Computed values

- cubic FrK2As (Fm-3m): DFT (PBEsol) calculated band gap 0.6 eV
- tetragonal NbNi2Zn3 (P4/mmm): HSE06 hybrid DFT calculated band gap 0.0 eV
- Fe2NiGa (I4/mmm), (100) surface, 3.5 Å film: HSE06 hybrid DFT calculated band gap 0.0 eV
- tetragonal SrPt2GaAl (I-4m2), (100) facet, 8.4 Å slab: r2SCAN+SOC calculated band gap 0.0 eV
- trigonal BaMnPtO6 (P312), (11-20) facet, 5.1 Å slab: HSE06 hybrid DFT (remark: doubtful: the cells may be in different spin or electronic states, so their differences needn't come from the stated change) calculated band gap 1.9 eV
- monoclinic SnPt2O6 (C2/m), 2D sheet, 1-layer-thick film: HSE06+D3 calculated band gap 3.5 eV
- tetragonal Pb3Sn2SSe4 (I4/mmm), (100) facet, 4.2 Å slab: r2SCAN meta-GGA calculated band gap 1.6 eV
- Pd8AuIn2 (C2/m), (100) surface, 13.4 Å film: SG4 calculated band gap 0.0 eV